1. a-InGaZnO4 (low density, 5.24 g/cc), O atom (bonded to 2 In and 1 Zn; 3.55 Å from the defect) at an O vacancy holding two H (charge 0; as two H on metals; the missing O was bonded to 2 In and 2 Zn; nearest metals In at 1.9 Å, In at 2.2 Å, Zn at 2.3 Å, Zn at 2.3 Å and Ga at 3.4 Å): HSE06 on r2SCAN geometries (remark: such values missed their lab check; a learned potential made the glass) ¹⁷O C_Q 5.38 MHz
2. non-crystalline In–Ga–Zn oxide with [In]:[Ga]:[Zn] = 2:1:2, O atom (bonded to 1 In and 2 Ga; 1.79 Å from the defect) at interstitial H (charge +1; as a hydroxyl; nearest metals Ga at 2.3 Å, Zn at 2.5 Å, In at 2.5 Å, Ga at 2.6 Å and Zn at 2.9 Å): LAK on r2SCAN geometries (remark: such values missed their lab check; a learned potential made the glass) ¹⁷O C_Q 4.05 MHz
3. amorphous In-Ga-Zn oxide (In:Ga:Zn = 3:1:2), O atom (bonded to 2 In and 2 Ga; to 2 In and 1 Ga without the defect; 2.67 Å from the defect) at interstitial H (charge -1; as a hydroxyl; nearest metals Ga at 2.4 Å, In at 2.6 Å, Zn at 2.7 Å, In at 2.7 Å and In at 2.9 Å): HSE06 on r2SCAN geometries (remark: such values missed their lab check; a learned potential made the glass; metals trap two of the electrons, and in HSE06 such forms are almost never as stable as charge +1; includes a lasting rearrangement of the glass; the sign means little, as η is near 1) ¹⁷O C_Q 3.29 MHz
4. amorphous oxide of In and Ga in the atomic ratio 3:1, O atom (bonded to 4 In; 3.95 Å from the defect) at interstitial H (charge +1; as a hydroxyl; nearest metals In at 2.6 Å, In at 2.7 Å, In at 2.8 Å, Ga at 2.9 Å and In at 3.5 Å): HSE06 on r2SCAN geometries (remark: such values missed their lab check; a learned potential made the glass) ¹⁷O C_Q -3.12 MHz
5. amorphous In-Ga-Zn oxide (In:Ga:Zn = 2:1:1), O atom (bonded to 2 In, 1 Ga and 1 Zn; 2.63 Å from the defect) at an O vacancy (charge 0; the missing O was bonded to 2 In and 2 Zn; nearest metals Zn at 1.6 Å, Zn at 1.9 Å, In at 2.1 Å, In at 2.5 Å and Ga at 3.4 Å): LAK on r2SCAN geometries (remark: such values missed their lab check; a learned potential made the glass) ¹⁷O C_Q -1.63 MHz
6. non-crystalline In–Ga–Zn oxide with [In]:[Ga]:[Zn] = 3:1:1, O atom (bonded to 2 In and 1 Zn at 1.91 to 2.03 Å), melt-quench model no. 1, without defects: r2SCAN with semicore states (remark: such values missed their lab check; a learned potential made the glass) ¹⁷O C_Q 4.04 MHz
7. amorphous In-Ga-Zn oxide (In:Ga:Zn = 2:2:1), O atom (bonded to 2 In and 2 Zn at 1.98 to 2.27 Å), defect-free, quenched sample 4: HSE06 on r2SCAN geometries (remark: such values missed their lab check; a learned potential made the glass) ¹⁷O C_Q 3.64 MHz
8. non-crystalline In–Ga–Zn oxide with [In]:[Ga]:[Zn] = 1:2:1, O atom (bonded to 2 In and 1 Ga; 3.67 Å from the defect) at interstitial H (charge -1; as a hydroxyl; nearest metals Ga at 2.4 Å, Zn at 2.5 Å, Zn at 2.5 Å, In at 2.6 Å and Ga at 2.8 Å): HSE06 on r2SCAN geometries (remark: such values missed their lab check; a learned potential made the glass; metals trap two of the electrons, and in HSE06 such forms are almost never as stable as charge +1) ¹⁷O C_Q 5.67 MHz
9. non-crystalline In–Ga–Zn oxide with [In]:[Ga]:[Zn] = 5:1:6, O atom (bonded to 3 In and 1 Zn at 1.98 to 2.35 Å), melt-quench model no. 2, without defects: r2SCAN with semicore states (remark: such values missed their lab check; a learned potential made the glass) ¹⁷O C_Q -3.51 MHz
10. amorphous In-Ga-Zn oxide (In:Ga:Zn = 5:1:3), O atom (bonded to 2 In, 1 Ga and 1 Zn; 2.54 Å from the defect) at interstitial H (charge -1; as a hydroxyl; nearest metals In at 2.4 Å, In at 2.6 Å, In at 2.6 Å, Ga at 2.7 Å and In at 3.0 Å): HSE06 on r2SCAN geometries (remark: such values missed their lab check; a learned potential made the glass; the structure isn't a minimum in HSE06; it may ionize in a larger cell; metals trap two of the electrons, and in HSE06 such forms are almost never as stable as charge +1) ¹⁷O C_Q -3.24 MHz
11. amorphous In2O3, O atom (bonded to 3 In; 2.92 Å from the defect) at an O vacancy holding one H (charge -1; as H on metal; the missing O was bonded to 3 In; nearest metals In at 1.8 Å, In at 1.9 Å, In at 2.2 Å, In at 3.5 Å and In at 3.5 Å): LAK on r2SCAN geometries (remark: such values missed their lab check; a learned potential made the glass; it may ionize in a larger cell; metals trap two of the electrons, and in HSE06 such forms are almost never as stable as charge +1) ¹⁷O C_Q 4.80 MHz
12. amorphous In-Zn oxide (In:Zn = 5:1), O atom (bonded to 4 In at 2.11 to 2.29 Å), defect-free, quenched sample 2: r2SCAN with semicore states (remark: such values missed their lab check; a learned potential made the glass) ¹⁷O C_Q 3.10 MHz